Q: What does r2SCAN+U give for trigonal Mg$_{2}$Ti$_{4}$O$_{9}$ (P-3c1)?
A: The zz component of the Mg electric-field-gradient tensor in its principal axis system is 0.53 ×10²¹ V/m², the asymmetry parameter η of the Mg EFG tensor is 0.00, the absolute value of the nuclear quadrupole coupling constant of magnesium is 2.57 MHz and the Mg NQR frequency ν$_{NQR}$ (highest line) is 0.770 MHz.

Q: What does r2SCAN meta-GGA give for tetragonal Na$_{2}$CuAsS$_{4}$ (I-4)?
A: The electron density-of-states effective mass is 3.3 m0, the N$_{C}$ (300 K) is 1.5e+20 cm^-3, the energy of the next conduction band above the lowest one is 1.35 eV, the hole mass is 3.5 m0, the effective hole mass for density of states calculations is 4.0 m0 and the effective density of states in the valence band at 300 K is 2e+20 cm^-3.

Q: What does r2SCAN meta-GGA give for cubic HfNbMn$_{4}$ (F-43m)?
A: The maximum integrated spin magnetization within an atomic sphere is 3.13 μ_B and the altermagnetic stabilisation energy, min E$_{other}$ − min E$_{AM}$ is -15 meV per magnetic atom.

Task: estimate the r2SCAN meta-GGA result for monoclinic Ca$_{3}$Au$_{4}$Zn$_{7}$ (C2/m) (remark: metallic, and in good metals electrons carry most of the heat).
Answer: B/G 2.88, longitudinal acoustic velocity 3.63 km/s, shear wave velocity 1.77 km/s, average speed of sound 1.99 km/s, Debye characteristic temperature 222 K and κ$_{ph}$,min 0.56 W/(m·K)

Q: What does r2SCAN meta-GGA give for monoclinic In$_{7}$Cr$_{9}$S$_{24}$ (Cm)?
A: The minimum chromium–sulfur bond distance d$_{min}$ is 2.37 Å and the minimum indium–sulfur bond distance d$_{min}$ is 2.45 Å.

Q: What does r2SCAN meta-GGA give for monoclinic Na$_{3}$GaCr$_{2}$S$_{6}$ (C2/m)?
A: The electron density-of-states effective mass is 5.8 m0, the N$_{C}$ (300 K) is 3.5e+20 cm^-3, the separation between the lowest conduction band and the next one of the same spin is 0.00 eV, the hole mass is 2.0 m0, the effective hole mass for density of states calculations is 3.1 m0 and the effective density of states in the valence band at 300 K is 1.4e+20 cm^-3.

Task: estimate the r2SCAN+rVV10 result for rhombohedral CmI$_{3}$ (R-3).
Answer: maximum integrated spin magnetization within an atomic sphere 6.82 μ_B

Task: estimate the r2SCAN meta-GGA result for tetragonal Li$_{2}$TiTaIr$_{2}$Ga$_{2}$ (P-4m2).
Answer: mean interband ε″ (800–2500 nm) 2.3

Q: What does r2SCAN meta-GGA give for orthorhombic Fe$_{2}$AuO (Ima2)?
A: The formation energy is -0.48 eV atom⁻¹.

Q: What does r2SCAN meta-GGA give for monoclinic BiIrO$_{4}$ (C2/c)?
A: The elastic constant C$_{11}$ is 271 GPa, the elastic constant C$_{12}$ is 80.3 GPa, the elastic constant C$_{13}$ is 46.0 GPa, the elastic constant C$_{22}$ is 206 GPa, the elastic constant C$_{23}$ is 98.6 GPa and the elastic constant C$_{33}$ is 155 GPa.

Q: What does r2SCAN meta-GGA give for rhombohedral Na$_{3}$AsO$_{3}$S (R3c)?
A: The minimum arsenic–oxygen bond distance d$_{min}$ is 1.69 Å, the minimum arsenic–sulfur bond distance d$_{min}$ is 2.18 Å and the minimum sodium–oxygen bond distance d$_{min}$ is 2.34 Å.

Q: What does r2SCAN+U give for KMnPO3F3 (P21/c)?
A: The volume magnetization μ$_{0M}$ is 0.39 T.

Q: What does r2SCAN meta-GGA give for hexagonal Am$_{2}$Ge (P-62m)?
A: The formation energy is -0.62 eV atom⁻¹.

Task: estimate the r2SCAN meta-GGA result for rhombohedral Sc$_{4}$CoRu$_{2}$Sn (R-3m).
Answer: atomic volume 17.6 A^3/atom

Task: estimate the r2SCAN meta-GGA result for orthorhombic LiNi$_{3}$Si (Cmcm).
Answer: electron occupation of the 3d subshell per nickel atom 8.9, nickel 3d band centre (filled states only, Fermi level at zero) -2.14 eV, electron occupation of the 3p subshell per silicon atom 3.3 and silicon 3p band centre (filled states only, Fermi level at zero) -4.59 eV

Q: What does r2SCAN meta-GGA give for orthorhombic Ta$_{2}$NbRu$_{3}$ (Pmma)?
A: The calculated E$_{g}$ (with SOC) is 0.00 eV.

Task: estimate the r2SCAN meta-GGA result for monoclinic Ba$_{2}$LaF$_{7}$ (P2$_{1}$/c).
Answer: atomic volume 16.5 A^3/atom

Task: estimate the r2SCAN+rVV10 result for KDyMnSe3 (Cmcm).
Answer: absolute value of the nuclear quadrupole coupling constant of manganese 24.7 MHz and Mn NQR frequency ν$_{NQR}$ (highest line) 7.42 MHz

Task: estimate the r2SCAN meta-GGA result for Cu2CdGeSe3S (Cm).
Answer: effective hole mass m$_{h}$ along the reciprocal axis a* 0.44 m0, hole eff. mass (b direction) 1.1 m0 and m$_{h}$* along c 1.3 m0

Task: estimate the HSE06 hybrid DFT result for PrHoS3 (Cmcm) (remark: 4f levels left out).
Answer: calculated smallest valence-to-conduction band separation at the same k-point 1.96 eV

Task: estimate the r2SCAN+rVV10 result for C2H6N8O5 (P-1).
Answer: B/G 2.81, longitudinal acoustic velocity 3.91 km/s, shear wave velocity 1.92 km/s, average speed of sound 2.16 km/s, Debye characteristic temperature 307 K and κ$_{ph}$,min 0.98 W/(m·K)

Q: What does r2SCAN+rVV10 shifted to the HSE06 gap give for orthorhombic KInSiS$_{4}$ (Cmcm)?
A: The refractive index for 589 nm light polarised parallel to the a-axis is 2.01, the refractive index along the b axis at 589 nm is 2.17 and the c-axis refractive index at 589 nm is 2.20.

Q: What does r2SCAN meta-GGA give for monoclinic La$_{3}$RhAuO (P2$_{1}$/m)?
A: The N(E$_{F}$) including spin-orbit coupling is 0.56 per eV per atom.

Q: What does r2SCAN meta-GGA give for tetragonal V$_{3}$Cr$_{2}$Pd (P4/mmm)?
A: The optical dielectric constant (real part, 633 nm) is 6.3 and the imaginary part of the dielectric constant at a wavelength of 633 nm is 25.

Task: estimate the r2SCAN meta-GGA result for monoclinic NbFeP (P2$_{1}$/m).
Answer: atomic volume 12.9 A^3/atom

Task: estimate the r2SCAN meta-GGA result for monoclinic Au$_{3}$Ge$_{2}$Sb$_{2}$ (C2/m).
Answer: Drude plasma frequency 5.89 eV, rms band velocity at the Fermi level 9.31 ×10⁵ m/s, figure of merit ρ$_{0λ}$ 14.0 ×10⁻¹⁶ Ω m², minimum unscreened plasma frequency 4.08 eV, max. plasma freq. 7.43 eV and ρλ along the most favorable axis 9.80 ×10⁻¹⁶ Ω m²

Task: estimate the r2SCAN meta-GGA result for orthorhombic Cr$_{2}$FeC (Pnma).
Answer: Bader volume averaged over Cr sites 9.9 Å3, Bader volume averaged over Fe sites 11.1 Å3 and Bader volume averaged over C sites 9.5 Å3

Task: estimate the r2SCAN meta-GGA result for LiSc3Pu3S8 (R-3m).
Answer: size of the spin moment per plutonium atom with spin-orbit interaction included 4.68 μ_B

Q: What does r2SCAN meta-GGA give for rhombohedral Sc$_{8}$Ge$_{3}$AsTe$_{4}$ (R-3m)?
A: The calculated E$_{g}$ (with SOC) is 0.00 eV.

Task: estimate the r2SCAN meta-GGA result for Cu3Au3Al2 (Pmmm).
Answer: Cu 3d projected DOS at the Fermi level (states/eV per Cu atom) 0.098, Au 5d projected DOS at the Fermi level (states/eV per Au atom) 0.084 and Al 3p projected DOS at the Fermi level (states/eV per Al atom) 0.41

Task: estimate the r2SCAN meta-GGA result for Pr2Ta3O8Se2 (Pnnm).
Answer: electron band mass 3.40 m0

Q: What does r2SCAN meta-GGA give for Sc4ZnGa (C2/m)?
A: The zz component of the Zn electric-field-gradient tensor in its principal axis system is -2.80 ×10²¹ V/m², the asymmetry parameter η of the Zn EFG tensor is 0.95, the absolute value of the nuclear quadrupole coupling constant of zinc is 8.27 MHz, the Zn NQR frequency ν$_{NQR}$ (highest line) is 2.21 MHz, the zz component of the Ga electric-field-gradient tensor in its principal axis system is 2.72 ×10²¹ V/m² and the asymmetry parameter η of the Ga EFG tensor is 0.26.